formula & space group & method & heat of formation [eV/atom] \\
\hline
TiTaGeC & P6$_3$mc & r²SCAN & -0.7 \\
La$_{12}$CuIn$_3$ & P4/mmm & r²SCAN & -0.3 \\
V$_2$CrMn$_3$ & P4/mmm & r²SCAN & -0.2 \\
KTl2OsBr8 & P2/m & r2SCAN+rVV10 & -0.7 \\